Simulation summary

Task: estimate the r2SCAN+rVV10 result for a free-standing (111) film of 2 cation layers cut from monoclinic (P21/c) ZrO2 (in-plane lattice relaxed, with areas as cut, bare) (remark: not checked against measurements; the film left that phase as it relaxed, and what it became depends on the search).
Answer: surface excess energy per unit area relative to the parent crystal, averaged over both sides 1.044 J/m2, ΔE vs. bulk monoclinic (P21/c) 804.7 meV per cation and absolute vacuum-level difference between the two surfaces 0.00 eV

Task: estimate the LDA on r2SCAN+rVV10 geometries result for a free-standing (111) slab of polar orthorhombic (Pca21) HfO2 with 5 cation layers (polar axis along c, under -3% biaxial strain, clean surfaces labeled by the as-cut polarization) (remark: not checked against measurements; the film left that phase as it relaxed, and what it became depends on the search).
Answer: surface excess energy per unit area, averaged over both sides and referenced to the equally strained crystal 1.404 J/m2, excess energy over the strain-free bulk monoclinic polymorph (P21/c) 462.1 meV per cation and vacuum level of the positively polarized surface relative to the negatively polarized surface -0.01 eV

Q: What does PBEsol on r2SCAN+rVV10 geometries give for a free-standing (111) slab of polar orthorhombic (Pca21) Hf0.5Zr0.5O2 with 2 cation layers (polar c axis, layer-by-layer Hf/Zr ordering, 4 adsorbed H2O per face per 45 Å² surface unit cell) (remark: not checked against measurements; includes the effect of the field from its faces' net charge)?
A: The slab energy in excess of the bulk crystal and free H2O at 0 K, divided by the total area of both surfaces is -0.362 J/m2 and the formation energy relative to monoclinic P21/c bulk and gas-phase H2O at 0 K is -200.8 meV per cation.